- beta-Si3N4 (0001) with 6.0 OH and 6.0 NH groups per nm², pyridine adsorbed, 1.50 nm² cell, gas at 10 Pa: transition-state theory on rev-vdW-DF2//r²SCAN+rVV10 (remark: not checked against measurements; the slab has a lower form) log10 of the equilibrium fractional coverage by the intact molecule, ignoring reactions (250 °C) -5.4
- adsorbate-free Ir(111), surface Ir atom (bonded to 9 Ir, and to C and Co of the adsorbate; level with the adsorbate-free surface's top heavy atom) beside intact adsorbed CoCp(CO)2, coverage 0.98 per nm²: PBEsol ΔSCF on r²SCAN+rVV10 geometries (remark: its lab check passed, but had no case like this; partly dissociated, with a bond stretched by over 18%; at best metastable, as a reacted form is lower) core-level Ir 4f7/2 binding energy (from the Fermi level, calibrated to one measured line) 60.62 eV, core-level Ir 4f7/2 binding-energy shift (relative to the substrate's own line) -0.19 eV
- F on O's site in amorphous In-Zn oxide (In:Zn = 2:1), at an O site originally bonded to Zn at 1.96 Å, Zn at 2.04 Å, In at 2.13 Å, In at 2.20 Å, Fermi level at the conduction band minimum, against ½F2 and ½O2: DD-PBE0 (remark: a learned potential made the glass; not checked against measurements; one site in one model) formation energy (charge +1) -0.96 eV
- the reaction Rh(C2H4)2(acac)(g) + 1/2 CH3CH2OH(g) → Rh(s) + 3/2 CH2CO(g) + 2 C2H4(g) + C2H2(g) + CO(g) + 5/2 H2(g), acac: acetylacetonate: CCSD(T) with measured sublimation enthalpies reaction enthalpy at 298 K 5.42 eV
- a-InGaZnO (In:Ga:Zn = 4:1:1), In atom (bonded to 6 O at 2.13 to 2.41 Å), defect-free, quenched sample 1: LAK on r²SCAN geometries (remark: such values missed their lab check, which had only other elements; a learned potential made the glass; the sign means little, as η is near 1) quadrupole coupling C_Q of ¹¹⁵In 145 MHz
- monoclinic zirconium dioxide (space group #14), point defect V(O), charge +1, spin 1/2, on the O site with 3 Zr at a mean 2.09 Å, about C1 symmetry, nucleus: O with 4 Zr at 2.12 to 2.36 Å, 4.43 Å from the atom with the most spin: HSE06 principal ¹⁷O hyperfine value (smallest in size) -2.42 MHz, principal ¹⁷O hyperfine value (middle in size) -2.85 MHz, principal ¹⁷O hyperfine value (largest in size) -13.7 MHz, core-polarization part of the isotropic ¹⁷O hyperfine coupling 2.00 MHz
- quartz (silicon dioxide) (space group #154), point defect F(i): r²SCAN Bader charge of the F atom (defect charge 0) -0.83 e, Bader charge of the F atom (defect charge -1) -0.89 e
- the gas-phase reaction InEt2(hmds) → InHEt(hmds) + C2H4, hmds: bis(trimethylsilyl)amido: transition-state theory on r²SCAN-D4//PBE0-D3(BJ) (remark: not checked against measurements) log10 of the high-pressure rate constant in s⁻¹ (200 °C) -5.7, log10 of the high-pressure rate constant in s⁻¹ (300 °C) -2.4, log10 of the high-pressure rate constant in s⁻¹ (400 °C) -0.1